Computed values

r²SCAN predicts that neutral Ti on the La site in tetragonal BaLaO5Ti2 (P4/mmm) (pure-element reservoirs, 36-atom supercell) has a formation enthalpy of 3.43 eV.
GGA-PBEsol predicts that the neutral Ag vacancy in tetragonal Ag4BaLa3 (P4/mmm) (pure-element reservoirs, 32-atom supercell) has a formation enthalpy of 0.99 eV.
MS-PBEl gives neutral Cu on the In site in orthorhombic Cu3InO2 (Ibam) (pure-element reservoirs, 36-atom supercell) (remark: doubtful: it includes the strain energy of another functional's geometry) a formation enthalpy of 0.33 eV.
SevenNet-l3i5 (machine-learned potential) gives the neutral In vacancy in trigonal In2N6Sc3Y (P-3m1) (pure-element reservoirs, 36-atom supercell) a formation enthalpy of 3.16 eV.
GGA-PBEsol predicts that neutral Al on the P site in trigonal ordered Ga0.5Al0.5P0.5As0.5 (P3m1) (pure-element reservoirs, 36-atom supercell) (remark: doubtful) has a formation enthalpy of 3.76 eV.
GGA-PBEsol gives neutral Si on the Zn site (4-fold site) in trigonal Ca2Si3Zn6 (P31m) (pure-element reservoirs, 33-atom supercell) a formation enthalpy of 0.12 eV.
r²SCAN gives neutral interstitial O in cubic Ga2OTi6 (Fm-3m) (pure-element reservoirs, 36-atom supercell) a formation enthalpy of -3.10 eV.
r²SCAN+D3(BJ)-ATM predicts that neutral Se on the In site (next to 3 In and 3 Se) in rhombohedral In3Se2 (R-3m) (35-atom cell, In-rich growth conditions) (remark: doubtful: it includes the strain energy of another functional's geometry) has a formation enthalpy of 1.47 eV.
rev-vdW-DF2 gives a neutral S interstitial in Sr3SSe2 (P-3m1) (24-atom cell, from the pure elements) (remark: doubtful: it includes the strain energy of another functional's geometry) a formation enthalpy of 1.27 eV.
GGA-PBEsol gives a neutral Ga-on-Al antisite in CaGa2Al (Pnma) (32-atom cell, from the pure elements) a formation enthalpy of -0.08 eV.
MACE-MPA-0 (machine-learned potential) predicts that a neutral As-on-Se antisite (site 2 of 3) in Y6AsSe5 (C2/m) (36-atom cell, from the pure elements) has a formation enthalpy of 0.15 eV.
HSE gives the neutral P vacancy (site 1 of 4) in trigonal AsGa2InP2 (P3m1) (pure-element reservoirs, 36-atom supercell) (remark: doubtful: it includes the strain energy of another functional's geometry) a formation enthalpy of 3.82 eV.